BaLi2Te2 [Pnma]
functional: r2SCAN+rVV10
average volume per atom: 29.0 Å³/atom

CsF2Hg [I-4m2]
functional: r²SCAN
E_form: -2.04 eV atom⁻¹

AgCuZnGeTe4 [I-4], (110) surface
functional: r2SCAN+rVV10
remark: perhaps lowered by a distortion
γ_surf: 0.48 J/m²

CrKTe2 [R-3m]
functional: r2SCAN+rVV10
average volume per atom: 29.0 Å³/atom

InNTi2 MAX phase, (20-23) facet
functional: r²SCAN
γ_surf: 1.76 J/m²

H4K2Mg [I4/mmm], (001) facet
functional: r²SCAN
VBM depth below vacuum: 3.81 eV

Be2Se3Zn [P31]
functional: r2SCAN+rVV10
E_form: -0.89 eV atom⁻¹

HfTi7 [P63/mmc]
functional: r²SCAN
average volume per atom: 18.2 Å³/atom